First-principles data

DFT-PBE run on Sb2SSeTe, neutral Te vacancy (V_Te) (3-fold site) in a sheet, periodic cell with 20 atoms (remark: doubtful) finished: ionization potential = 5.10 eV
DFT-PBE run on tetragonal SrFe2As2 (#139), (101) face, thickness t = 3.8 Å (remark: doubtful) finished: ionization potential = 4.41 eV
r2SCAN+D3(BJ) run on orthorhombic AlOCl (#59), 2D form, 1-layer slab finished: ionization potential = 8.22 eV
DFT-PBEsol run on InN, (11-20) face, thickness t = 3.6 Å finished: ionization potential = 5.55 eV
DFT-PBEsol run on alpha-V2O5 (Pmmn), (010) surface, 5.8 Å film finished: ionization potential = 6.67 eV
DFT (r2SCAN) run on monoclinic MgCdZn2S4 (#8), (010) face, thickness t = 3.9 Å finished: ionization potential = 6.58 eV
DFT-PBE run on orthorhombic Ga2AlNAs2 (#44), (100) face, thickness t = 3.7 Å finished: ionization potential = 4.75 eV
DFT (LDA) run on alpha-ZrNI (#59), 2D form, 1-layer slab finished: ionization potential = 6.10 eV